DFT results

DFT-r2SCAN run on barium tin oxide Ba₅Sn₃O (space group I4/mcm, #140), (100) slab finished: NH₃ adsorption energy ΔE_ads in the molecular state from r2SCAN = -0.73 eV
DFT-r2SCAN run on lithium calcium germanide LiCa₂Ge₃ (space group Fmmm, #69), (111) slab finished: NH₃ adsorption energy ΔE_ads in the molecular state from r2SCAN = -0.90 eV
DFT-r2SCAN run on BaSn3 (space group P63/mmc), (10-10) surface finished: NH₃ adsorption energy ΔE_ads in the molecular state from r2SCAN = -0.55 eV
DFT-r2SCAN run on NaCl-type lanthanum monoxide, (100) slab finished: NH₃ adsorption energy ΔE_ads in the molecular state from r2SCAN = -0.71 eV
DFT-r2SCAN run on scandium nickel arsenide ScNiAs (space group Pnma, #62), (210) slab finished: NH₃ adsorption energy ΔE_ads in the molecular state from r2SCAN = -1.14 eV
DFT-r2SCAN run on Sn₄Cu₃NiLuYb₃ (space group Pmc2₁, #26), (011) slab finished: NH₃ adsorption energy ΔE_ads in the molecular state from r2SCAN = -1.17 eV
DFT-r2SCAN run on strontium calcium arsenide Sr₂CaAs₄ (space group Fdd2, #43), (010) slab finished: NH₃ adsorption energy ΔE_ads in the molecular state from r2SCAN = -0.82 eV
DFT-r2SCAN run on barium calcium arsenide Ba₂CaAs₄ (space group Fdd2, #43), (010) slab finished: NH₃ adsorption energy ΔE_ads in the molecular state from r2SCAN = -0.71 eV
DFT-r2SCAN run on magnesium aluminum vanadium oxide MgAlVO₄ (space group Imma, #74), (110) slab finished: NH₃ adsorption energy ΔE_ads in the molecular state from r2SCAN = -1.16 eV
DFT-r2SCAN run on Ba5Mg18Ge13 (space group P-62m), (11-20) surface finished: NH₃ adsorption energy ΔE_ads in the molecular state from r2SCAN = -0.98 eV
DFT-r2SCAN run on tantalum tungsten boride TaW₃B₄ (space group Pmm2, #25), (001) slab finished: NH₃ adsorption energy ΔE_ads in the molecular state from r2SCAN = -1.23 eV
DFT-r2SCAN run on Sc2HfS4 (space group Cmmm), (201) surface finished: NH₃ adsorption energy ΔE_ads in the molecular state from r2SCAN = -1.00 eV
DFT-r2SCAN run on barium cadmium oxide BaCdO (space group P4/nmm, #129), (110) slab finished: NH₃ adsorption energy ΔE_ads in the molecular state from r2SCAN = -0.52 eV
DFT-r2SCAN run on UZr3C4 (space group Cmmm), (021) surface finished: NH₃ adsorption energy ΔE_ads in the molecular state from r2SCAN = -0.81 eV
DFT-r2SCAN run on Sc₄GeS₃ (space group Pnnm, #58), (011) slab finished: NH₃ adsorption energy ΔE_ads in the molecular state from r2SCAN = -1.14 eV
DFT-r2SCAN run on yttrium gallium telluride Y₄GaTe₃ (space group P6₃/mmc, #194), (101̄0) slab finished: NH₃ adsorption energy ΔE_ads in the molecular state from r2SCAN = -1.21 eV
DFT-r2SCAN run on calcium silver silicide Ca₃AgSi₃ (space group C2/m, #12), (201̄) slab finished: NH₃ adsorption energy ΔE_ads in the molecular state from r2SCAN = -0.86 eV
DFT-r2SCAN run on Ba-Zn-Ga compound Ba₂ZnGa (space group P2₁/m, #11), (101̄) slab finished: NH₃ adsorption energy ΔE_ads in the molecular state from r2SCAN = -0.55 eV
DFT-r2SCAN run on YCu6Ga6 (space group Immm), (101) surface finished: NH₃ adsorption energy ΔE_ads in the molecular state from r2SCAN = -1.13 eV
DFT-r2SCAN run on yttrium manganese silicide YMnSi (space group P4/nmm, #129), (001) slab finished: NH₃ adsorption energy ΔE_ads in the molecular state from r2SCAN = -0.93 eV
DFT-r2SCAN run on AlGe₁₄Si (space group R3m, #160), (011̄2) slab finished: NH₃ adsorption energy ΔE_ads in the molecular state from r2SCAN = -1.21 eV
DFT-r2SCAN run on molybdenum selenide Mo₉Se₁₁ (space group P6₃/m, #176), (101̄0) slab finished: NH₃ adsorption energy ΔE_ads in the molecular state from r2SCAN = -1.35 eV
DFT-r2SCAN run on CaCoSi2 (space group P21/m), (100) surface finished: NH₃ adsorption energy ΔE_ads in the molecular state from r2SCAN = -0.87 eV
DFT-r2SCAN run on Ca₄GeSi (space group P2₁/m, #11), (100) slab finished: NH₃ adsorption energy ΔE_ads in the molecular state from r2SCAN = -0.84 eV